niobium trialuminide (Al3Nb) (space group I4/mmm, No. 139), Cl substituting for Nb in an off-center position, D0_22 structure | GGA-PBEsol (remark: not checked against measurements) | formation energy relative to that of Cl's most stable site (extreme Al-rich limit, where a native defect costs no energy): 0.00 eV | formation energy relative to that of Cl's most stable site (extreme Nb-rich limit, where a native defect costs no energy): 1.15 eV | formation energy relative to that of Cl's most stable site (chemical potentials midway between their two extremes): 0.00 eV